Relaxed structures from a DFT study of atomic H adsorbed on Si-terminated MnP-type RhSi(011) (axes b < a < c) precovered with 8.2 I per nm²

They can include metastable forms and reference structures, such as a clean host or a free molecule. Learned potentials proposed many of the starting structures, and made any amorphous part.

A slab (HI13Rh48Si48), relaxed in rev-vdW-DF2 with the first 48 atoms held:
110
Lattice="13.2151 0 0 -5.5688 11.9845 0 0 0 22.5" pbc="T T F"
Si 12.645 1.027 6
Si 5.431 1.414 6
Si 7.949 4.023 6
Si 0.735 4.41 6
Si 3.253 7.019 6
Si 9.255 7.406 6
Si -1.443 10.016 6
Si 4.559 10.403 6
Rh 10.353 0.718 6.726
Rh 1.421 2.201 6.726
Rh 5.657 3.714 6.726
Rh 9.94 5.197 6.726
Rh 0.961 6.71 6.726
Rh 5.244 8.194 6.726
Rh -3.735 9.707 6.726
Rh 0.548 11.19 6.726
Rh 3.475 0.243 6.992
Rh 7.711 1.756 6.992
Rh -1.221 3.239 6.992
Rh 3.015 4.752 6.992
Rh 7.298 6.235 6.992
Rh -1.681 7.748 6.992
Rh 2.602 9.231 6.992
Rh 6.838 10.744 6.992
Si 3.701 2.543 7.718
Si 9.702 2.93 7.718
Si -0.995 5.539 7.718
Si 5.006 5.926 7.718
Si 7.524 8.535 7.718
Si 0.31 8.922 7.718
Si 2.828 11.531 7.718
Si -4.386 11.918 7.718
Si 0.161 2.173 8.795
Si 6.162 2.559 8.795
Si 8.68 5.169 8.795
Si 1.466 5.556 8.795
Si 3.984 8.165 8.795
Si -3.23 8.552 8.795
Si -0.712 11.161 8.795
Si 5.289 11.548 8.795
Rh 6.848 0.35 9.521
Rh 11.084 1.863 9.521
Rh 2.152 3.346 9.521
Rh 6.388 4.859 9.521
Rh -2.544 6.343 9.521
Rh 1.692 7.856 9.521
Rh 5.975 9.339 9.521
Rh -3.004 10.852 9.521
Rh 4.214 1.391 9.765
Rh 8.434 2.925 9.764
Rh -0.461 4.407 9.796
Rh 3.749 5.929 9.826
Rh 8.05 7.384 9.754
Rh -0.937 8.935 9.793
Rh 3.351 10.397 9.795
Rh 7.584 11.911 9.771
Si 9.077 0.734 10.513
Si 1.94 1.072 10.532
Si 4.397 3.702 10.535
Si 10.447 4.083 10.493
Si -0.278 6.726 10.47
Si 5.792 7.047 10.487
Si 8.268 9.689 10.491
Si 1.08 10.076 10.498
Si 11.693 0.793 11.543
Si 4.709 9.397 11.544
Si 5.664 0.453 11.621
Si 0.965 3.415 11.617
Si 9.425 6.356 11.612
Si 2.207 6.791 11.618
Si -2.482 9.778 11.635
Si 6.929 3.794 11.654
Rh 6.79 10.569 12.246
Rh 3.338 0.118 12.332
Rh -1.348 3.122 12.275
Rh 7.144 6.109 12.325
Rh -1.83 7.551 12.27
Rh 7.655 1.563 12.367
Rh 2.913 4.579 12.396
Rh 2.441 9.092 12.353
Rh 4.966 2.628 12.503
Rh 9.213 4.097 12.475
Rh 0.243 5.641 12.511
Rh 4.497 7.113 12.489
Rh 8.804 8.622 12.503
Rh -0.207 10.111 12.453
Rh 4.154 11.596 12.504
Rh 0.703 1.141 12.572
Si 6.462 8.339 13.103
Si 9.988 1.887 13.154
Si 5.203 4.915 13.329
Si -2.049 5.312 13.308
Si -4.216 10.904 13.341
Si 2.712 2.265 13.377
Si 0.315 7.955 13.382
Si 1.886 11.297 13.353
H -2.327 7.822 13.76
I -1.003 11.47 14.628
I -0.837 2.011 14.725
I 1.496 4.897 14.725
I 3.268 7.947 14.695
I 5.55 10.611 14.676
I 8.225 2.825 14.86
I 7.947 7.173 14.866
I 5.328 4.834 15.877
I -2.347 5.261 15.856
I -0.053 8.114 15.926
I -4.225 10.548 15.894
I 2.799 2.039 15.994
I 2.199 11.329 15.972

A slab (HI13Rh48Si48), relaxed in rev-vdW-DF2 with the first 48 atoms held:
110
Lattice="13.2151 0 0 -5.5688 11.9845 0 0 0 22.5" pbc="T T F"
Si 12.645 1.027 6
Si 5.431 1.414 6
Si 7.949 4.023 6
Si 0.735 4.41 6
Si 3.253 7.019 6
Si 9.255 7.406 6
Si -1.443 10.016 6
Si 4.559 10.403 6
Rh 10.353 0.718 6.726
Rh 1.421 2.201 6.726
Rh 5.657 3.714 6.726
Rh 9.94 5.197 6.726
Rh 0.961 6.71 6.726
Rh 5.244 8.194 6.726
Rh -3.735 9.707 6.726
Rh 0.548 11.19 6.726
Rh 3.475 0.243 6.992
Rh 7.711 1.756 6.992
Rh -1.221 3.239 6.992
Rh 3.015 4.752 6.992
Rh 7.298 6.235 6.992
Rh -1.681 7.748 6.992
Rh 2.602 9.231 6.992
Rh 6.838 10.744 6.992
Si 3.701 2.543 7.718
Si 9.702 2.93 7.718
Si -0.995 5.539 7.718
Si 5.006 5.926 7.718
Si 7.524 8.535 7.718
Si 0.31 8.922 7.718
Si 2.828 11.531 7.718
Si -4.386 11.918 7.718
Si 0.161 2.173 8.795
Si 6.162 2.559 8.795
Si 8.68 5.169 8.795
Si 1.466 5.556 8.795
Si 3.984 8.165 8.795
Si -3.23 8.552 8.795
Si -0.712 11.161 8.795
Si 5.289 11.548 8.795
Rh 6.848 0.35 9.521
Rh 11.084 1.863 9.521
Rh 2.152 3.346 9.521
Rh 6.388 4.859 9.521
Rh -2.544 6.343 9.521
Rh 1.692 7.856 9.521
Rh 5.975 9.339 9.521
Rh -3.004 10.852 9.521
Rh -0.941 8.947 9.734
Rh 4.231 1.404 9.8
Rh 8.44 2.919 9.769
Rh -0.466 4.397 9.816
Rh 3.747 5.935 9.807
Rh 8.06 7.392 9.757
Rh 3.35 10.399 9.783
Rh 7.58 11.928 9.808
Si 9.107 0.727 10.51
Si 1.961 1.06 10.525
Si 4.409 3.733 10.497
Si 10.454 4.064 10.531
Si -0.297 6.739 10.454
Si 5.802 7.049 10.472
Si 8.247 9.705 10.507
Si 1.078 10.06 10.476
Si 4.706 9.429 11.549
Si 5.615 0.373 11.601
Si 11.631 0.824 11.617
Si 0.949 3.357 11.619
Si 6.964 3.812 11.641
Si 2.204 6.748 11.604
Si -2.492 9.721 11.613
Si 9.471 6.411 11.652
Rh -1.708 7.539 12.165
Rh 3.319 0.034 12.328
Rh 7.617 1.562 12.282
Rh 7.155 6.102 12.327
Rh 2.441 9.034 12.307
Rh 6.735 10.579 12.302
Rh -1.373 3.086 12.387
Rh 2.937 4.532 12.367
Rh 0.279 5.553 12.437
Rh 0.716 1.102 12.545
Rh 4.969 2.573 12.458
Rh 9.229 4.143 12.493
Rh 4.502 7.099 12.452
Rh 8.786 8.621 12.505
Rh -0.175 10.085 12.458
Rh 4.081 11.606 12.545
Si 6.453 8.323 13.069
Si 9.81 1.953 13.333
Si 5.189 4.939 13.318
Si -2 5.383 13.307
Si 0.354 7.897 13.33
Si 2.78 2.189 13.382
Si -4.264 10.863 13.414
Si 1.856 11.166 13.379
I 6.295 1.919 14.632
I -0.478 2.052 14.731
I 1.555 4.968 14.679
I 3.317 7.977 14.67
I -1.422 10.78 14.672
I 5.465 10.773 14.702
I 8.006 7.211 14.837
H 0.357 7.873 14.825
I -2.027 5.811 15.822
I 9.516 2.285 15.89
I 5.268 5.077 15.903
I 2.917 2.013 15.992
I 1.903 10.875 16.019
I -4.564 10.684 16.051

A slab (I13Rh48Si48), relaxed in rev-vdW-DF2 with the first 48 atoms held:
109
Lattice="13.2151 0 0 -5.5688 11.9845 0 0 0 22.5" pbc="T T F"
Si 12.645 1.027 6
Si 5.431 1.414 6
Si 7.949 4.023 6
Si 0.735 4.41 6
Si 3.253 7.019 6
Si 9.255 7.406 6
Si -1.443 10.016 6
Si 4.559 10.403 6
Rh 10.353 0.718 6.726
Rh 1.421 2.201 6.726
Rh 5.657 3.714 6.726
Rh 9.94 5.197 6.726
Rh 0.961 6.71 6.726
Rh 5.244 8.194 6.726
Rh -3.735 9.707 6.726
Rh 0.548 11.19 6.726
Rh 3.475 0.243 6.992
Rh 7.711 1.756 6.992
Rh -1.221 3.239 6.992
Rh 3.015 4.752 6.992
Rh 7.298 6.235 6.992
Rh -1.681 7.748 6.992
Rh 2.602 9.231 6.992
Rh 6.838 10.744 6.992
Si 3.701 2.543 7.718
Si 9.702 2.93 7.718
Si -0.995 5.539 7.718
Si 5.006 5.926 7.718
Si 7.524 8.535 7.718
Si 0.31 8.922 7.718
Si 2.828 11.531 7.718
Si -4.386 11.918 7.718
Si 0.161 2.173 8.795
Si 6.162 2.559 8.795
Si 8.68 5.169 8.795
Si 1.466 5.556 8.795
Si 3.984 8.165 8.795
Si -3.23 8.552 8.795
Si -0.712 11.161 8.795
Si 5.289 11.548 8.795
Rh 6.848 0.35 9.521
Rh 11.084 1.863 9.521
Rh 2.152 3.346 9.521
Rh 6.388 4.859 9.521
Rh -2.544 6.343 9.521
Rh 1.692 7.856 9.521
Rh 5.975 9.339 9.521
Rh -3.004 10.852 9.521
Rh 4.216 1.392 9.762
Rh 8.434 2.924 9.761
Rh -0.459 4.412 9.803
Rh 3.749 5.928 9.823
Rh 8.055 7.385 9.756
Rh -0.934 8.947 9.762
Rh 3.35 10.399 9.795
Rh 7.582 11.914 9.768
Si 9.078 0.733 10.513
Si 1.94 1.071 10.527
Si 4.397 3.701 10.537
Si 10.446 4.088 10.502
Si -0.301 6.741 10.482
Si 5.792 7.047 10.488
Si 8.267 9.697 10.482
Si 1.072 10.077 10.502
Si 11.694 0.801 11.546
Si 4.705 9.395 11.543
Si 5.664 0.44 11.619
Si 0.965 3.411 11.618
Si 9.444 6.365 11.64
Si 2.203 6.781 11.617
Si 6.934 3.788 11.653
Si -2.476 9.738 11.65
Rh -1.757 7.517 12.205
Rh 6.782 10.57 12.239
Rh 3.333 0.108 12.316
Rh -1.349 3.129 12.285
Rh 7.14 6.099 12.319
Rh 2.44 9.086 12.341
Rh 7.655 1.557 12.366
Rh 2.927 4.567 12.398
Rh 4.976 2.619 12.5
Rh 9.21 4.095 12.482
Rh 0.264 5.624 12.509
Rh 4.496 7.111 12.491
Rh 8.791 8.6 12.47
Rh -0.212 10.1 12.466
Rh 4.155 11.598 12.504
Rh 0.704 1.137 12.57
Si 6.459 8.336 13.102
Si 9.989 1.889 13.155
Si 5.208 4.913 13.33
Si -2.049 5.344 13.32
Si -4.212 10.883 13.32
Si 2.717 2.258 13.365
Si 0.271 7.941 13.407
Si 1.89 11.288 13.353
I -0.996 11.494 14.618
I -0.834 1.999 14.727
I 1.497 4.893 14.729
I 3.242 7.949 14.683
I 5.554 10.594 14.672
I 8.013 7.165 14.822
I 8.225 2.82 14.862
I 5.346 4.862 15.878
I -2.343 5.239 15.877
I -0.092 8.121 15.943
I -4.207 10.533 15.873
I 2.818 2.043 15.983
I 2.197 11.322 15.974
